With r²SCAN+U, we obtain for Mn4FeCr3F20 (P-1, no. 2) an E_compound − E_competing phases of 14 meV atom⁻¹.
With DFT-r2SCAN, we obtain for Hf2Au (I4/mmm, no. 139) a bulk modulus K of 144 GPa.
With DFT-r2SCAN, we obtain for RbLi4Ca2Sb3 (R-3m) a total magnetic moment per atom of 0.0 Bohr magnetons per atom.
With r²SCAN+U+rVV10, we obtain for CaFe2Cl6 (C2/m) a cell volume per atom of 24 Å³ per atom.
With r²SCAN+U, we obtain for MnF3 (C2/m, no. 12) (remark: the magnetic order is undecided) a maximum local magnetic moment of 3.34 μ_B, a μ0M of 0.92 T and a ferromagnetic stabilization energy relative to the lowest competing magnetic order of 0.0 meV per magnetic atom. Experiment gives MnF3 (monoclinic, C2/c) an ordered moment of 4 μB (for Mn, neutron diffraction).
With r²SCAN+U, we obtain for RbMnF5 (P4/mmm, no. 123) a volumetric mass density of 3.34 g/cm3.
With DFT-HSE06, we obtain for Be7O6F2 (Cm, no. 8) a calculated lowest direct bandgap of 9.12 eV.
Calculations on Li5PrO4 (I-4) with DFT-r2SCAN yield a cell volume per atom of 10 Å³ per atom.
Calculations on NbMnAs (P4/nmm, no. 129) with DFT-r2SCAN yield a total magnetic moment per atom of 0.7 Bohr magnetons per atom.
With DFT-r2SCAN, we obtain for NaGeB3 (Cm) a calculated bandgap energy of 2.4 eV.
Calculations on ScSi2O5(OH) (P-1) with r²SCAN+rVV10 yield a cell volume per atom of 12 Å³ per atom.
Calculations on Ag2RaGeS4 (I-42m, no. 121) with DFT-PBEsol yield a cell volume per atom of 24 Å³ per atom.